{"compound": "orthorhombic cesium gold calcium telluride CsAuCaTe₂", "space_group": "Cmme, orthorhombic", "method": "r²SCAN+D3(BJ)", "theoretical energy band gap [eV]": 2.2}
{"compound": "trigonal Hf₂S₂Se₄Sn", "space_group": "P3m1, trigonal", "method": "GW (G₀W₀@PBEsol)", "theoretical energy band gap [eV]": 1.1}
{"compound": "BaCaTe2", "space_group": "P4/mmm", "method": "HSE06 hybrid DFT", "theoretical energy band gap [eV]": 2.3}
{"compound": "monoclinic AsP₃Ta₄", "space_group": "Cm, monoclinic", "method": "HSE03", "theoretical energy band gap [eV]": 0.0}
{"compound": "orthorhombic CaIrCu intermetallic", "space_group": "Imma, orthorhombic", "system": "keeping the CaIrPd lattice", "method": "HSE06 hybrid DFT", "theoretical energy band gap [eV]": 0.0}
{"compound": "triclinic F₄MoN₂", "space_group": "P1̄, triclinic", "system": "uniaxial strain ε = -1.6% along [100]", "method": "HSE06 hybrid DFT", "theoretical energy band gap [eV]": 2.1}
{"compound": "hexagonal BO₃PSr₃", "space_group": "P6₃/mmc, hexagonal", "method": "GW (G₀W₀@HSE06)", "theoretical energy band gap [eV]": 3.7}
{"compound": "SiGeO4", "space_group": "Cc", "system": "+0.8% biaxial strain in the (001) plane", "method": "r²SCAN0", "theoretical energy band gap [eV]": 7.8}